According to r²SCAN, Ru2ZrAl [P4/mmm] has an imaginary part of the interband dielectric function at 0.5 eV of 30, an imaginary part of the interband dielectric function at 0.75 eV of 16, an imaginary part of the interband dielectric function at 1 eV of 11, an imaginary part of the interband dielectric function at 1.25 eV of 8.3, an imaginary part of the interband dielectric function at 1.5 eV of 9.6 and an imaginary part of the interband dielectric function at 2 eV of 16.

According to r²SCAN, K₂DyPuO₆ [Fm3̄m, #225] has a shortest Pu–O distance of 2.00 Å, a shortest Dy–O distance of 2.24 Å and a shortest K–O distance of 3.00 Å.

According to r2SCAN+rVV10, Cu₃SbTe₄ [Pmn2₁, #31] has a (ρλ)_max (worst transport axis) of 72.3 ×10⁻¹⁶ Ω m².

At the r²SCAN level, RbY(SeO₄)₂ [P3̄m1, #164] shows a 2p orbital population per O atom (occupied states) of 4.9 and a DOS-weighted average of E − E_VBM over occupied O 2p states of -1.91 eV.

According to r2SCAN+rVV10, SrLa₄Y₃Te₈ [R3̄m, #166] has a formation energy from the elements of -1.74 eV atom⁻¹.

At the r²SCAN level, Sr₂GaSi₃ [Pmm2, #25] shows a Sr 4d PDOS at EF (states/eV/Sr atom) of 0.49, a Ga 4s PDOS at EF (states/eV/Ga atom) of 0.048, a Ga 4p PDOS at EF (states/eV/Ga atom) of 0.23 and a Si 3p PDOS at EF (states/eV/Si atom) of 0.21.

At the r²SCAN level, Pr₃NS₃ [Pnma, #62] shows an elastic tensor component C44 of 41.5 GPa, an elastic tensor component C55 of 32.5 GPa and an elastic tensor component C66 of 27.2 GPa.

At the r²SCAN level, Ba4SrF10 [I4/m] shows an average volume per atom of 19.1 Å³/atom.

According to r²SCAN, Ba2As2O7 [P-1] has a B/G of 2.12, a longitudinal sound velocity of 3.89 km s⁻¹, a transverse sound velocity of 2.09 km s⁻¹, a vm of 2.33 km s⁻¹, a Debye characteristic temperature of 272 K and a minimum lattice thermal conductivity κ_min of 0.69 W/m·K.

At the r²SCAN level, YSc₅In₃ [P6₃/mcm, #193] shows a principal EFG component Vzz at the Y site of 0.26 ×10²¹ V/m², a ηQ(Y) of 0.00, a principal EFG component Vzz at the In site of -4.05 ×10²¹ V/m², a ηQ(In) of 0.96, an absolute value of the nuclear quadrupole coupling constant of indium of 75.5 MHz and a highest In NQR frequency of 11.6 MHz.

At the r2SCAN+U level, TlPb2NpCl8 [P2/m] shows a 6s orbital population per Tl atom (occupied states) of 2.0, a DOS-weighted average of E − E_VBM over occupied Tl 6s states of -3.82 eV, a 6p orbital population per Tl atom (occupied states) of 0.7, a 6s orbital population per Pb atom (occupied states) of 2.0, a DOS-weighted average of E − E_VBM over occupied Pb 6s states of -7.27 eV and a 6p orbital population per Pb atom (occupied states) of 1.2.

At the r²SCAN level, La₂Ni₁₅In₂ [R3̄m, #166] shows a m(La) of -0.07 Bohr magnetons.